First-principles data

SrAl₂GeO₆ in C2/c, temp. 300 K | r²SCAN | median MFP of heat-carrying phonons 7.9 nm | median group speed of heat-conducting phonon modes 2.7 km/s | median relaxation time of heat-carrying phonons 3.6 ps
V₃O₃(PO₄) in R3m | r²SCAN+U | average volume per atom 11.7 Å3/atom
K₂AlF₅·H₂O in Cmcm | r²SCAN | average second-order on-site IFC of K atoms 42 N/m | average second-order on-site IFC of Al atoms 402 N/m | average second-order on-site IFC of O atoms 561 N/m | average second-order on-site IFC of H atoms 281 N/m | average second-order on-site IFC of F atoms 131 N/m
Y2GeNbN5 in Cmc21, electrons | HSE06+SOC | Seebeck coefficient at 600 K and a carrier concentration of 1e+18 cm⁻³ -514 uV/K | Seebeck coefficient at 600 K and a carrier concentration of 1e+19 cm⁻³ -319 uV/K | Seebeck coefficient at 600 K and a carrier concentration of 1e+20 cm⁻³ -144 uV/K | Seebeck coefficient at 600 K and a carrier concentration of 1e+21 cm⁻³ -35 uV/K
Ba4SrAu2O8 in I4/mmm, holes | r²SCAN+SOC | Seebeck coefficient at 900 K and a carrier concentration of 1e+18 cm⁻³ 783 uV/K | Seebeck coefficient at 900 K and a carrier concentration of 1e+19 cm⁻³ 586 uV/K | Seebeck coefficient at 900 K and a carrier concentration of 1e+20 cm⁻³ 388 uV/K | Seebeck coefficient at 900 K and a carrier concentration of 1e+21 cm⁻³ 198 uV/K
MnN₂F₄ in C2/m | HSE | ion-clamped dielectric constant 2.30 | optical refractive index 1.52 | birefringence 0.236 | reflectivity below the band gap 0.042 | electronic part of the polarisability (αel) 7.09 Å³ per formula unit
CsCl-type EuCd | GGA-PBEsol | electronic mean free path λ at T = 300 K weighted by contribution to the current 9.0 nm | absolute spin polarisation of the current 0.0 %
Mn₂AlCr₃Se₈ in R3̄m | r²SCAN | root mean square atomic displacement (Mn, ∥ c, 298 K) 0.096 Å | rms thermal displacement of Mn atoms normal to the c axis at 298 K 0.097 Å | root mean square atomic displacement (Al, ∥ c, 298 K) 0.088 Å | rms thermal displacement of Al atoms normal to the c axis at 298 K 0.100 Å | root mean square atomic displacement (Cr, ∥ c, 298 K) 0.083 Å | rms thermal displacement of Cr atoms normal to the c axis at 298 K 0.084 Å
Te₂SO₇ in Pmn2₁ | r²SCAN and r²SCAN+rVV10 | refractive index for light polarized along the a axis 1.970 | refractive index for polarisation parallel to the b-axis 1.943 | refractive index for light polarized along the c axis 1.966
CsAu3Se2 in P-3m1 | r²SCAN+rVV10 | pressure dependence ∂νi/∂P of the highest-frequency vibration 3.5 cm-1/GPa | mode Grüneisen parameter γ of the highest optical phonon 0.27 | lowest mode Grüneisen constant from 50 cm-1 upwards 0.05 | elastic bulk modulus 18 GPa
Rh3Bi2S2 in C2/m, holes | r²SCAN+SOC (remark: The undoped crystal's own electrons and holes change the coefficient by 10 μV/K or more up to 10²¹ per cm³ at 300 K, up to 10²¹ at 600 K and up to 10²¹ at 900 K, and the second set's often at heavier doping and lower temperature too. Those values, of which some even have their sign reversed, hang on the overlap, and on giving electrons and holes the same relaxation time. r2SCAN can close a real gap) | maximum power factor divided by relaxation time at 300 K 0.22 ×10¹⁰ W/(m K² s) | maximum power factor divided by relaxation time at 600 K 0.15 ×10¹⁰ W/(m K² s) | maximum power factor divided by relaxation time at 900 K 0.0066 ×10¹⁰ W/(m K² s)
CdBeTe₂ in Cm | r²SCAN and r²SCAN+rVV10 | largest component of the Pockels tensor 3.32 pm/V | (n³r)_max 69.5 pm/V | largest n³r divided by the dielectric constant along the field 6.95 pm/V
Sr₃Sb₂Te₂S₄ in R3̄m | r²SCAN+rVV10 and r²SCAN | strongest IR peak position 179 1/cm | absolute infrared intensity of the most intense band 1496 km/mol | total integrated IR intensity 6410 km/mol | highest polar LO phonon frequency 292 1/cm
MgZnSeS in P3m1, temp. 300 K | r²SCAN | median MFP of heat-carrying phonons 100 nm | median group speed of heat-conducting phonon modes 2.3 km/s | median relaxation time of heat-carrying phonons 40 ps
SrCu₂(TeO₃)₂Cl₂ in P2₁, temp. 600 K | r²SCAN | median MFP of heat-carrying phonons 11 nm | median group speed of heat-conducting phonon modes 2.1 km/s | median relaxation time of heat-carrying phonons 5.0 ps
Zr₂Pt₂InSb in I4̄2d, temp. 600 K | r²SCAN | frequency at which the normalised accumulated lattice thermal conductivity reaches 50% 57 1/cm | frequency at which the normalised accumulated lattice thermal conductivity reaches 90% 137 1/cm